{"formula": "TaRh₂Al intermetallic", "sg": "I4/mmm", "case": "neutral aluminum antisite on the rhodium site, 32-atom supercell, referenced to the pure elements", "xc": "SCAN", "remark": "doubtful: it includes the strain energy of another functional's geometry", "defect formation energy [eV]": 1.89}
{"formula": "ordered In₀.₆₂₅Al₀.₃₇₅Sb", "sg": "Amm2", "xc": "rev-vdW-DF2", "calculated gap between filled and empty levels [eV]": 0.127}
{"formula": "HfAuAl intermetallic", "sg": "P6₃/mmc", "case": "(112̄0) surface, 6.7 Å thin film", "xc": "DFT (PBEsol)", "surface energy [J/m²]": 1.82}
{"formula": "NbPt₆Ni₂ intermetallic", "sg": "C2/m", "case": "(001) surface, 11.5 Å thin film", "xc": "r2SCAN+rVV10", "work function [eV]": 5.29}
{"formula": "Fe5Co5PtNi", "sg": "Imm2", "case": "neutral Fe vacancy (site 4 of 5), 24-atom cell", "xc": "DFT (r2SCAN)", "mean outward shift of the defect site's first shell of neighbours [Å]": -0.014, "largest shift of a host atom [Å]": 0.084}
{"formula": "YTi₂Ga₂ intermetallic", "sg": "I4/mmm", "xc": "DFT (PBEsol)", "energy of formation [eV per atom]": -0.45}
{"formula": "Pt₅AuZn₂ intermetallic", "sg": "Pbam", "case": "neutral gold vacancy, 32 atoms per supercell", "xc": "DFT (r2SCAN)", "mean outward shift of the defect site's first shell of neighbours [Å]": -0.085, "largest shift of a host atom [Å]": 0.126}
{"formula": "barium tin sulfide (Ba₂Sn₃S₈)", "sg": "C2/m", "case": "neutral sulfur vacancy (site 1 of 3), 26-atom supercell, referenced to the pure elements", "xc": "hybrid DFT (HSE06)", "defect formation energy [eV]": 1.76}
{"formula": "Mn₂AlB₂ MAB phase", "case": "aluminum-site magnesium, 1 out of 5", "xc": "HSEsol", "density of states within about 0.4 eV of the Fermi level [states/eV per atom]": 0.237, "spin polarisation near the Fermi level [%]": -37.54, "net spin moment of the cell [μB]": 26.97, "largest spin moment on one atom [μB]": 2.848}
{"formula": "La2Pt4Al3Si", "sg": "C222", "case": "Ga substituting for Pt (site 3 of 3), 1 in 12", "xc": "DFT (r2SCAN)", "substitution energy [eV]": 1.61}
{"formula": "Ca₄RhAu₃ intermetallic", "sg": "R3̄m", "xc": "DFT (PBEsol)", "bulk modulus [GPa]": 61}
{"formula": "zirconium molybdenum carbide (Zr₄MoC₄)", "sg": "I4/m", "xc": "DFT (r2SCAN)", "volume [Å³ per atom]": 13.7}
{"formula": "yttrium manganese sulfide (Y₃Mn₃S₈)", "sg": "R3̄m", "case": "neutral manganese vacancy (4-fold site), 28-atom supercell, referenced to the pure elements", "xc": "hybrid DFT (HSE06)", "remark": "not the ground state; doubtful: it includes the strain energy of another functional's geometry", "defect formation energy [eV]": 4.17}
{"formula": "ordered Ba₀.₅Sr₁.₅Cu", "sg": "C2/m", "case": "copper-site gold (site 2 of 2), 1 out of 12", "xc": "r2SCAN+D3(BJ)", "density of states within about 0.4 eV of the Fermi level [states/eV per atom]": 0.854}
{"formula": "Nb₈Mn intermetallic", "sg": "I4/mmm", "xc": "PET-OMat-S (machine-learned potential)", "lowest optical phonon at the zone centre (negative if imaginary) [cm⁻¹]": 101.0}
{"formula": "CoSeS", "sg": "P3m1", "case": "2D sheet, 3-layer slab", "xc": "rVV10", "density of states within about 0.2 eV of the Fermi level [states/eV per atom]": 0.750}